At the BLYP level, Co4Ni3Pt in Pmm2, #25 shows a magnetic moment of 1.11 μB/atom. According to DFT-HSE06, C2N2V3W in P-6m2, #187 has a magnetic moment of 0.43 μB/atom. At the DFT-HSE06 level, BrLaNiO6 in P312, #149 (ferromagnetic alignment) shows a magnetic moment of 0.22 μB/atom. According to DFT-r2SCAN, infinite-layer CaFeO2 in P4/mmm, #123 has a magnetic moment of 0.89 μB/atom. According to DFT (LDA), Al2Fe2Hf2PdRh in P-4m2, #115 has a magnetic moment of 0.00 μB/atom. At the DFT-HSE06 level, Mn3Se4 in P63/m, #176 shows a magnetic moment of 1.81 μB/atom. At the DFT (LDA) level, FeLaO3 in R-3c, #167 (uudd state) shows a magnetic moment of 0.00 μB/atom. Measurements on FeLaO3 (orthorhombic perovskite, Pnma) find a saturation moment per atom of 0.0088 μB (single crystal, in a saturating field, weak ferromagnetic moment of canted antiferromagnet, bulk). At the r2SCAN+rVV10 level, Fe3Ni7PdPt in Pmmm, #47 shows a magnetic moment of 1.28 μB/atom. According to DFT-PBEsol, Co2PdFe4 in I4mm (+0.8% biaxial strain in the (110) plane) has a magnetic moment of 2.03 μB/atom. According to DFT-r2SCAN, La2MnO4 in I4/mmm has a magnetic moment of 0.64 μB/atom. According to SCAN, NbCo3 in Fm-3m (on the lattice of NbCu3) has a magnetic moment of 1.22 μB/atom. Experiment gives unstrained NbCo3 (C15, Fd-3m) a saturation moment per atom of 0.128 μB. At the DFT-r2SCAN level, FeS5Ta2Te in Cm, #8 shows a magnetic moment of 0.26 μB/atom.